First-principles data

Compound, Space group, System, Theory, Remark, Result
hydroxylated monoclinic ZrO2 (-111) surface with a bridging OH density of 4.5 nm⁻², -, "reaction [C5H7O2]* + Hf(NMe2)4 → NMe2* + [C5H7O2]Hf(NMe2)3* (Hf(NMe2)4 = tetrakis(dimethylamido)hafnium) at a full inhibitor layer of acetylacetone (enol) (bound by Hacac + OH* → C5H7O2* + H2O; 3.0 per nm²), at a gas pressure of 10 Pa, in a 1.33 nm² simulation cell", transition-state theory on r2SCAN+rVV10, "not checked against measurements; from a constrained structure, not a true saddle; with estimated vibrations", log10 of the pre-exponential factor for the reaction from the adsorbed state in s⁻¹ at 250 °C 7.1; log10 of the rate constant from the adsorbed state in s⁻¹ at 250 °C -30.1
amorphous InGaZnO4 (cooled at 270 K/ps), -, "O atom (bonded to 1 In and 2 Ga at 1.86 to 2.14 Å), defect-free, quenched sample 2", HSE06 on r2SCAN geometries, such values missed their lab check; a learned potential made the glass, ¹⁷O quadrupolar coupling constant C_Q 5.41 MHz
the reactant complex of the gas-phase abstraction Nb((CH3)3CN)(N(CH3)2)3 + H → Nb((CH3)3CN)(CH3NCH2)(N(CH3)2)2 + H2, -, doublet, PBE0-D3(BJ)//ωB97X-D3(BJ), not checked against measurements, relative enthalpy at 298 K (vs. separated reactants) -36.9 kJ mol⁻¹
single rhodium adatom on rhodium (111) with chromium on a quarter of the top-layer lattice sites, -, -, transition-state theory on RPBE with PBEsol's prefactor, not checked against measurements; the program warned about an electronic state; the added element's arrangement is assumed, adatom hop rate per path along the easy diffusion direction at 25 °C 26000 s⁻¹; adatom hop rate per path along the easy diffusion direction at 100 °C 1e+06 s⁻¹; adatom hop rate per path along the easy diffusion direction at 250 °C 6.4e+07 s⁻¹; adatom hop rate per path along the easy diffusion direction at 400 °C 6.5e+08 s⁻¹
reaction Ir(cod)* + O* → Ir* + cyclo[CH(O)CH2CH2CHCHCH2CH2CH]* on Ir(111), -, "cod: 1,5-cyclooctadiene", r2SCAN+rVV10//rev-vdW-DF2, this method puts whole depositions too far uphill, "energy change of the surface reaction, each species adsorbed on its own 1.58 eV"
cubic RuAl, "Pm-3m, cubic", "Mn impurity, rich limits from the elemental reference phases or the onset of spontaneous vacancy formation, neglecting secondary compound phases", RPBE on r2SCAN geometries, the same calculation in r2SCAN missed its lab check; this route is in doubt, "equilibrium activation energy for diffusion by the Ru vacancy mechanism, relative to its most stable site (Ru-rich limit) 4.29 eV; equilibrium activation energy for diffusion by the Al vacancy mechanism, relative to its most stable site (Ru-rich limit) 6.03 eV; equilibrium activation energy for diffusion by the Ru vacancy mechanism, relative to its most stable site (Al-rich limit) 2.41 eV; equilibrium activation energy for diffusion by the Al vacancy mechanism, relative to its most stable site (Al-rich limit) 9.23 eV"
gas-phase dissociation InCpMe2⁻ (rearranged) → InCpMe⁻ (rearranged) + CH3, -, -, ωB97M-V//ωB97X-D3(BJ), not checked against measurements, dissociation energy D_0 1.27 eV
amorphous oxide of In and Ga in the atomic ratio 1:2, -, "H atom (neighbours Ga at 2.04 Å (which has 4 O); nearest O at 2.29 and 2.36 Å) with the most spin in its sphere at interstitial H (charge 0; as H on metal; nearest metals Ga at 2.0 Å, Ga at 2.7 Å, Ga at 2.8 Å, Ga at 3.0 Å and Ga at 3.1 Å)", LAK on r2SCAN geometries, a learned potential made the glass; this form is never the stable one in HSE06, s contribution to the local spin moment in the PAW sphere 0.335 electrons
ZnO, P63mc, "O vacancy at the I2 stacking fault on (0001), charge 0", HSE06 on r2SCAN geometries, not checked against measurements, "ΔE_seg (site adjacent to the fault plane, nearest position, negative = segregation favored) -0.004 eV; segregation energy at the lowest-energy site near the fault (negative = bound) -0.005 eV"
diamond cubic Si, -, "interstitial Tc (Tc_i), total spin moment of 1 μB in the 0 charge state and 2 μB in the -1 charge state", DD-r2SCAN + one-dimensional multiphonon theory with HSE06 coupling, "other routes probably dominate; such values missed their lab check badly, and real capture can be far faster", "σ_n (direct multiphonon, 300 K, q = 0) 6.7e-21 cm²"
w-Al0.75Sc0.25N with Mg at 6.25% of the metal sites and charge-balancing vacancies at 2.08% of the N sites, -, "cell and ions relaxed to zero stress, single Al33Sc12Mg3N47 SQS cell", HSE06, -, "static k value perpendicular to the c-axis at fixed strain 8.98; κ_33 (static, fixed strain) 12.60"
"H-precovered 4H-SiC(0001) surface with bilayer steps, bare only where the reaction needs open sites", -, "reaction CH3* + H* → CH2* + H2(g) (elimination from an adsorbed fragment; the group's H leaves with the other site's H) at an atom of a step's edge and the lower terrace's nearest (C-CH3 and Si-H), surface cell area 2.62 nm²", transition-state theory on HSE06-D3(BJ)//r2SCAN+rVV10, not checked against measurements, log10 k (k in s⁻¹) at 1100 °C 0.8; log10 k (k in s⁻¹) at 1350 °C 2.7; log10 k (k in s⁻¹) at 1600 °C 4.1
polar orthorhombic ZrO2 (space group 29) with cation-site Sc at 6.25% and compensating O vacancies on 1.56% of the O sublattice, -, "film orientation (111), biaxial strain -1%, alloy model: one Zr30Sc2O63 SQS, domain state: single, tensor axes: 1 = long axis, 3 = P direction from the fluorite reference", LDA, not checked against measurements, "d33,f along the film normal -1.87 pm/V"
SiCl2OH(ads) → SiClOH(ads) + Cl(ads) on hexagonal MoSi2(10-11) (Si termination), -, -, RPBE//rev-vdW-DF2, not checked against measurements, "energy change of the surface reaction, each species adsorbed on its own -0.21 eV"
"O3 adsorbed on fluorinated bixbyite In2O3(111), with 3.4 bridging F per nm²", -, "coverage 0.56 per nm², intact", r2SCAN+rVV10, -, length of the shortest adsorbate-to-surface O-In bond 2.36 Å; maximum change in O–O bond length upon adsorption 0.048 Å
amorphous SiO2 with 4.1 OH/nm², -, "loss peak (mostly the O-H stretch of hydrogen-bonded OH bonded to Si; the lower in wavenumber of 2 such) in the infrared difference spectrum (after less before, reacting groups only, field normal to the surface, 20 cm-1 line width) of the step O-H* + HfCl4 → O-HfCl3* + HCl, 1.5 nm² supercell", r2SCAN+rVV10, "not checked against measurements; one small patch, and a learned potential made the glass; the product may have lower forms", "IR int. loss (normalized per cell, height-matched single line) 27 km/mol"
surface reaction CH2OH* → CHOH* + H* on the Si-terminated MnP-type RhSi(011) surface (axes b < a < c), -, -, harmonic transition-state theory on r2SCAN+rVV10//rev-vdW-DF2, the same calculation in rev-vdW-DF2 missed its lab check on barriers, "lg(k_fwd/s⁻¹) at 200 °C 4.9; lg(k_fwd/s⁻¹) at 300 °C 6.3; lg(k_fwd/s⁻¹) at 400 °C 7.2; lg(k_rev/s⁻¹) at 300 °C, site-normalised, unit coverages 9.4"
Ag-for-Ti substitution at the (011) twin interface in TiSi2 with the C54 structure, -, "substituting on the most compressed Ti site, one solute atom per 1.13 nm², with a the shortest axis and c the longest", r2SCAN, not checked against measurements, ΔE_seg from a substitutional site in bulk TiSi2 (negative = attractive) 0.25 eV
Al, Fm-3m, "Mn-N pair (Mn on Al's site and interstitial N), 108-site supercell", RPBE on rescaled r2SCAN geometries, "not checked against measurements; takes r2SCAN's k-mesh correction, which is too large for this functional; may not be converged with the k-mesh", binding energy E_b in the most energetically favorable arrangement identified (positive values indicate attraction) 0.078 eV
amorphous In-Ga-Zn oxide (In:Ga:Zn = 4:1:1), -, "Ga atom (with a share of the trapped electrons; neighbours O at 1.90, 1.92 and 1.97 Å; nearest metal Ga at 2.80 Å; 1.55 Å from the defect) at an O vacancy (charge 0; the missing O was bonded to 2 In and 2 Ga; nearest metals Ga at 1.5 Å, Ga at 1.7 Å, In at 2.3 Å, In at 2.4 Å and Ga at 3.4 Å)", r2SCAN ΔSCF, not checked against measurements; a learned potential made the glass; the structure isn't a minimum in HSE06, gallium 2p core-level binding energy minus its mean value in the film without defects -0.20 eV
H interstitial in amorphous In-Ga-Zn-O (In:Ga:Zn = 1:4:1), -, "averaged over O sites coordinated by 1 In, 1 Ga and 1 Zn", r2SCAN, a learned potential made the glass; not checked against measurements, E − ⟨E⟩ over O sites at q = +1 -0.26 eV
amorphous indium gallium zinc oxide with an atomic ratio of In:Ga:Zn = 3:2:1, -, "O atom (bonded to 1 In, 1 Ga and 1 Zn; 2.85 Å from the defect) at interstitial H (charge -1; as a hydroxyl; nearest metals Zn at 2.3 Å, In at 2.5 Å, Ga at 2.6 Å, In at 2.8 Å and In at 3.4 Å)", LAK on r2SCAN geometries, "such values missed their lab check; a learned potential made the glass; it may ionize in a larger cell; metals trap two of the electrons, and in HSE06 such forms are almost never as stable as charge +1", ¹⁷O quadrupolar coupling constant C_Q 3.88 MHz
clean Ru(0001), -, "reaction Ru(chd)(CO)3 → Ru(chd)(CO)2* + CO* (Ru(chd)(CO)3 = tricarbonyl(1,3-cyclohexadiene)ruthenium) at a full inhibitor layer of ethanol (bound by EtOH → C2H5O* + ½ H2; 5.7 per nm²), 1.57 nm² surface unit cell", optB88-vdW//r2SCAN+rVV10, "not checked against measurements; a spectator ligand has slipped on or left its metal; the inhibitors move aside, over an unknown barrier", reaction energy from the separated reactants to the adsorbed products -1.46 eV
hexagonal Lu5Si3, "P6_3/mcm, hexagonal", r2SCAN lattice parameters and atomic positions, LAK + Boltzmann transport with a constant relaxation time, the same calculation in r2SCAN missed its lab check on Hall coefficients for a constant mean free path, weak-field ordinary Hall coefficient at 295 K with the magnetic field along the a axis -15.5 ×10⁻¹⁰ m³/C; ordinary weak-field Hall coefficient at 295 K with the field along the c axis (negative for electron-like carriers) -26.0 ×10⁻¹⁰ m³/C; direction-averaged ordinary low-field Hall coefficient R_H at 295 K (negative for electrons) -19.0 ×10⁻¹⁰ m³/C
polar orthorhombic HfO2 (space group 29) with cation-site Mg at 3.12% and compensating O vacancies on 1.56% of the O sublattice, -, "film orientation (001), biaxial strain 0%, alloy model: one Hf31MgO63 SQS, domain state: single, tensor axes: 1 = long axis, 3 = P direction from the fluorite reference", LDA, not checked against measurements, elastic constant C44 90 GPa; elastic constant C55 92 GPa; elastic constant C66 132 GPa
amorphous TiO2 with 4.1 OH/nm², -, "reaction Ru(tmm)(CO)3 → Ru(tmm)(CO)2* + CO (Ru(tmm)(CO)3 = tricarbonyl(trimethylenemethane)ruthenium) at a full inhibitor layer of butylphosphonic acid (bound by BuPO3H2 + OH* → PC4H10O3* + H2O; 3.4 per nm²), 1.46 nm² surface unit cell", r2SCAN+rVV10, one patch of a glass that a learned potential made, transition-state Ru–O distance (reacting atoms) 2.75 Å; transition-state Ru–C distance (reacting atoms) 2.76 Å
gas-phase dissociation SiH3(CH2SiMe3) → SiH3 + CH2SiMe3, -, -, r2SCAN-D4//ωB97X-D3(BJ), not checked against measurements, bond dissociation energy at 0 K 3.44 eV
isolated neutral V–Ba atom pair, -, putative electronic ground state, scalar-relativistic r2SCAN, -, E(HOMO) at a distance of 0.3 Å -4.44 eV; E(HOMO) at a distance of 0.35 Å -5.72 eV; E(HOMO) at a distance of 0.4 Å -4.88 eV; E(HOMO) at a distance of 0.45 Å -4.32 eV; E(HOMO) at a distance of 0.5 Å -4.38 eV; E(HOMO) at a distance of 0.6 Å -4.39 eV
CH2C(ads) → CHC(ads) + H(ads) on Al-terminated θ-phase CuAl2(001), -, -, harmonic transition-state theory on optB88-vdW//rev-vdW-DF2, the same calculation in rev-vdW-DF2 missed its lab check on barriers, lg(k_fwd/s⁻¹) at 200 °C 0.3; lg(k_fwd/s⁻¹) at 300 °C 2.6; lg(k_fwd/s⁻¹) at 400 °C 4.2
amorphous SiO2 with one added Ag atom, -, "net charge +1, mean of the cells", r2SCAN, a learned potential made the glass, "Bader charge of Ag at the highest-energy point of the migration path 0.77 e; total magnetic moment at the transition state of migration 0 μB; d_min(Ag–X), X = any atom, migration saddle point 2.38 Å; deformation energy of the glass at the diffusion transition state 0.44 eV"
sp²-hybridized amorphous BN, -, "reaction B-N + NH3 → B-NH2 + H-N of one molecule with one B-N bond, for one representative 1.47 Å B–N bond, attacked B coordinated by 3 N, leaving N by 3 B, at 110° and 122° to the breaking bond", PBE0-D3(BJ) on r2SCAN+rVV10 geometries, "barely checked against measurements; the glass is a bond-switching model; other bonds change too; probably about 0.2 eV too low, to judge by coupled cluster on molecules; includes the molecule's move from another atom, where it may react more easily; the attacked bond doesn't fully break", activation energy relative to the molecule's lowest-energy state next to the bond 2.27 eV
gas-phase reaction between GaF3 and SiCl2 yielding the insertion product Ga(SiCl2F)F2, -, -, ωB97X-D3(BJ), -, Hirshfeld partial charge on Ga in the reaction product 0.58 e; Hirshfeld partial charge on Si in the reaction product 0.34 e